First-principles data

Calculations on RhCu (P4/mmm) with r²SCAN+SOC yield a near-Fermi-level density of states (DOS, window half-width ≈ 0.2 eV) of 1.024 states/eV per atom, a maximum site-projected spin moment of 0.840 μ_B and a maximum absolute site-resolved orbital moment m_orb of 0.064 μ_B.
Calculations on BaPdCdGa (R3m) (constrained to the BaPdInGa lattice) with DFT (PBEsol) yield a near-Fermi-level density of states (DOS, window half-width ≈ 0.2 eV) of 0.606 states/eV per atom and a Fermi-surface average of vF of 4.912 10⁵ m/s.